Ag2Cu3 intermetallic (R-3m) | EAM (force field) | Hill shear modulus 30.98 GPa | Young's modulus (Voigt–Reuss–Hill average) 85.15 GPa | C11 157.5 GPa | C12 85.65 GPa | C13 83.72 GPa | C33 198.9 GPa
Zr4CdAlC2 (P-6m2) | PET-OMAD-S (machine-learned potential) | Hill shear modulus 57.46 GPa | Young's modulus (Voigt–Reuss–Hill average) 145.4 GPa | C11 206.6 GPa | C12 67.03 GPa | C13 54.94 GPa | C33 169.8 GPa
Be2Mn intermetallic (P63/mmc), +0.8% biaxial strain in the (0001) plane | TPSS | average DOS within approximately ±0.4 eV of the Fermi level 0.662 states/eV per atom
rock-salt LiCl | DFT-PBE | static ε_r 15.4 [lab value: static permittivity 11.05 (static)]